DFT results

clean Cu(111) surface, reaction Ru(EtCp)2 → C14H17Ru* + H* (by C-H scission; Ru(EtCp)2 = bis(ethylcyclopentadienyl)ruthenium) at a full inhibitor layer of 1,2,4-triazole (bound by triazole → C2H2N3* + ½ H2; 5.4 per nm²), A = 1.48 nm² per cell by r2SCAN+rVV10 (remark: not checked against measurements; a lower path may exist; the inhibitors move aside, over an unknown barrier) -> transition-state energy (relative to the separated reactants) 1.20 eV, activation barrier (from the adsorbed state) 1.96 eV, shift of the transition-state energy by the inhibitor (inhibited less uninhibited surface, each at its best site) 1.24 eV